DFT results

HISS gives an N dangling bond (backed by three Ga) with Se in place of the N near the interface of Al2O3 on GaN(0001) (1.2 Å into the GaN from interface 2, the N face, (000-1), of GaN against Al2O3) (remark: one site in one model; not checked against measurements) a passivation reaction energy (negative if exothermic) exchanging atoms with trigonal Se and N2 molecules (Fermi level at mid-gap of GaN) of -1.37 eV.